DFT results

- Sn5TeS4 in Cc, temperature: 600, bands: hse06, carriers: holes, doping: 19: strained cells' stresses (r²SCAN) longitudinal modulus CL as entered in AMSET 37 GPa
- InS in No. 58, temperature: 600, bands: hse06, carriers: electrons, doping: 19: strained cells' stresses (r²SCAN) longitudinal modulus CL as entered in AMSET 53 GPa
- Na2In2Bi2Sb5As in Pm: strained cells' stresses (r²SCAN) longitudinal modulus CL as entered in AMSET 39 GPa
- As4Hg in No. 19, temperature: 600, bands: hse06, carriers: electrons, doping: 19: strained cells' stresses (r²SCAN) longitudinal modulus CL as entered in AMSET 55 GPa
- BaCd2Li2NaSb4Y in No. 11, temperature: 600, bands: hse06, carriers: electrons, doping: 19: strained cells' stresses (r²SCAN) longitudinal modulus CL as entered in AMSET 76 GPa
- Si2TeS in P1, temperature: 900, bands: hse06, carriers: holes, doping: 19: strained cells' stresses (r²SCAN+rVV10) longitudinal modulus CL as entered in AMSET 51 GPa
- Ge2SeS in Pmc21, temperature: 900, bands: hse06, carriers: electrons, doping: 19: strained cells' stresses (r²SCAN+rVV10) longitudinal modulus CL as entered in AMSET 59 GPa
- KSSeTe2Tl3 in No. 4, temperature: 300, bands: hse06, carriers: electrons, doping: 19: strained cells' stresses (r²SCAN+rVV10) longitudinal modulus CL as entered in AMSET 44 GPa
- CaPb4Se5 in No. 166: strained cells' stresses (r²SCAN+rVV10) longitudinal modulus CL as entered in AMSET 95 GPa
- Th3P4-type Sb4Th3, temperature: 600, bands: hse06, carriers: holes, doping: 19: strained cells' stresses (r²SCAN) longitudinal modulus CL as entered in AMSET 141 GPa
- AgIn5Te8 in No. 111: strained cells' stresses (r²SCAN+rVV10) longitudinal modulus CL as entered in AMSET 48 GPa
- GeSe4Sn in No. 91, temperature: 900, bands: hse06, carriers: holes, doping: 19: strained cells' stresses (r²SCAN) longitudinal modulus CL as entered in AMSET 76 GPa